DFT results

Q: What does r2SCAN+rVV10 give for an Al substitutional on Sn (Al_Sn) (site 3 of 3) in Sn5BiSe6 in C2/m, no. 12 (substituted fraction x = 1/20) (remark: doubtful: it includes the strain energy of another functional's geometry)?
A: The energy of substitution is -0.09 eV.

Task: estimate the r²SCAN result for a Be substitutional on Ga (Be_Ga) (site 7 of 7) in Ga7P2As3Sb2 in P1, no. 1 (substituted fraction x = 1/14).
Answer: energy of substitution 0.53 eV

Task: estimate the SevenNet-0 (machine-learned potential) result for Ni substituting for Cu (site 1 of 2) in Ti8MnCu3 in P4/mmm (1 in 12).
Answer: energy of substitution -0.28 eV

Task: estimate the PBEsol result for a Hf substitutional on Zr (Hf_Zr) in Sc3Zr in P-6m2, no. 187 (substituted fraction x = 1/9).
Answer: energy of substitution 0.02 eV

Task: estimate the vdW-DF-cx result for a W substitutional on Bi (W_Bi) in PtBiSe in P2_13, no. 198 (substituted fraction x = 1/8) (remark: doubtful: it includes the strain energy of another functional's geometry).
Answer: energy of substitution 2.85 eV

Q: What does HSE06 give for a N substitutional on O (N_O) in Sc3GaO in Pm-3m, no. 221 (substituted fraction x = 1/7)?
A: The energy of substitution is 1.40 eV.

Task: estimate the r2SCAN+SOC result for a Cd substitutional on Al (Cd_Al) (site 3 of 3) in Sr2Au3AgAl4 in C222, no. 21 (substituted fraction x = 1/12) (remark: doubtful: it includes the strain energy of another functional's geometry).
Answer: energy of substitution 0.38 eV

Q: What does MACE-MPA-0 (machine-learned potential) give for an Al substitutional on Hf (Al_Hf) in B1 hafnium mononitride (substituted fraction x = 1/16)?
A: The energy of substitution is 2.34 eV.

Task: estimate the HSE06 result for Al substituting for Cd in Cs2Cd2AsBi in P4mm (1 in 8) (remark: doubtful: it includes the strain energy of another functional's geometry).
Answer: energy of substitution 0.39 eV

Q: What does PET-OMat-S+D3(BJ) (machine-learned potential) give for a Br substitutional on S (Br_S) in MoSTe in Pnma, no. 62 (substituted fraction x = 1/8)?
A: The energy of substitution is 1.14 eV.

Q: What does MACE-MPA-0 (machine-learned potential) give for a Hg substitutional on Cu (Hg_Cu) (site 1 of 2) in Cu2InAlS3Se in P1, no. 1 (substituted fraction x = 1/8)?
A: The energy of substitution is 0.97 eV.

Task: estimate the HSE06 result for Cu substituting for Al in Co2AlSi2 in P-3m1 (1 in 6) (remark: doubtful: it includes the strain energy of another functional's geometry).
Answer: energy of substitution 1.74 eV

Task: estimate the HSE06 result for a Ga substitutional on Al (Ga_Al) (site 2 of 5) in La2AuAl7 in P4mm, no. 99 (substituted fraction x = 1/28).
Answer: energy of substitution -0.34 eV

Task: estimate the r2SCAN-L result for Cu substituting for Si in Pt2Si in I4/mmm (1 in 8) (remark: doubtful: it includes the strain energy of another functional's geometry).
Answer: energy of substitution 1.27 eV

Task: estimate the PBEsol result for Cu substituting for Ag in AgP3O8 in C2/m (1 in 4).
Answer: energy of substitution 0.15 eV

Q: What does PBEsol give for Sb substituting for S (3-fold site) in Cs2PbZn2S4 in C2/m (1 in 12)?
A: The energy of substitution is 2.53 eV.

Q: What does r²SCAN give for a Ni substitutional on Cu (Ni_Cu) in TiCoCuAl in F-43m, no. 216 (substituted fraction x = 1/8)?
A: The energy of substitution is -0.73 eV.

Q: What does BEEF-vdW give for a B substitutional on N (B_N) in Ba2CoAgN in P4/mmm, no. 123 (substituted fraction x = 1/6) (remark: doubtful: it includes the strain energy of another functional's geometry)?
A: The energy of substitution is 2.35 eV.

Q: What does SevenNet-0 (machine-learned potential) give for a Pb substitutional on Ga (Pb_Ga) in W3Ga in Pm-3n, no. 223 (substituted fraction x = 1/8)?
A: The energy of substitution is 2.59 eV.

Task: estimate the SOGGA result for a Na substitutional on Pt (Na_Pt) in cooperite (platinum monosulfide) (substituted fraction x = 1/16).
Answer: energy of substitution 0.17 eV

Task: estimate the SOGGA result for a Na substitutional on Sn (Na_Sn) in MnCo2Sn in Fm-3m, no. 225 (substituted fraction x = 1/8) (remark: doubtful: it includes the strain energy of another functional's geometry).
Answer: energy of substitution 4.09 eV

Q: What does r²SCAN give for Al substituting for Sn in WSnO4 in P213 (1 in 4)?
A: The energy of substitution is -0.85 eV.

Task: estimate the r²SCAN result for a Cu substitutional on Pt (Cu_Pt) in Sc3Pt2Au in P4/mmm, no. 123 (substituted fraction x = 1/8).
Answer: energy of substitution 1.84 eV

Q: What does r2SCAN+SOC give for an As substitutional on Si (As_Si) (site 2 of 2) in Ti10Ge3Si3 in Amm2, no. 38 (substituted fraction x = 1/6) (remark: doubtful: it includes the strain energy of another functional's geometry)?
A: The energy of substitution is -0.59 eV.

Q: What does r2SCAN+SOC give for a K substitutional on La (K_La) (15-fold site) in LaPtSn2 in P2_1/m, no. 11 (substituted fraction x = 1/8) (remark: doubtful: it includes the strain energy of another functional's geometry)?
A: The energy of substitution is 2.20 eV.

Q: What does BEEF-vdW give for Sn substituting for Nb in A15 Nb3Si in Pm-3n (1 in 24) (remark: doubtful: it includes the strain energy of another functional's geometry)?
A: The energy of substitution is 0.65 eV.

Q: What does HSE06 give for a Zr substitutional on vanadium (Zr_V) (site 2 of 2) in SrTa2V2O11 in Cm, no. 8 (substituted fraction x = 1/4)?
A: The energy of substitution is 0.64 eV.

Q: What does r2SCAN+SOC give for a Zr substitutional on Y (Zr_Y) in YPtSi in Pnma, no. 62 (substituted fraction x = 1/8) (remark: doubtful: it includes the strain energy of another functional's geometry)?
A: The energy of substitution is 0.49 eV.

Q: What does PBEsol give for a Ti substitutional on Zr (Ti_Zr) (site 3 of 4) in HfZr4C2N3 in I4mm, no. 107 (substituted fraction x = 1/20)?
A: The energy of substitution is 0.27 eV.

Q: What does mBEEF give for a Cd substitutional on Hg (Cd_Hg) (next to 2 Se and 2 Te) in Hg2Zn4SeTe5 in Cm, no. 8 (substituted fraction x = 1/6) (remark: doubtful: it includes the strain energy of another functional's geometry)?
A: The energy of substitution is -0.78 eV.

Q: What does SevenNet-0 (machine-learned potential) give for a N substitutional on O (N_O) (site 4 of 5) in BaSrTa2O7 in Immm, no. 71 (substituted fraction x = 1/28)?
A: The energy of substitution is 4.66 eV.

Task: estimate the r²SCAN result for O substituting for P (site 2 of 6) in WMo3P6As2 in Cm (1 in 18).
Answer: energy of substitution 0.45 eV